First-principles data

Calculations on silver(III) oxide (Ag₂O₃) (Fdd2) with r²SCAN yield a principal EFG component Vzz at the Ag site of -7.22 ×10²¹ V/m² and a silver electric field gradient (EFG) asymmetry parameter of 0.41.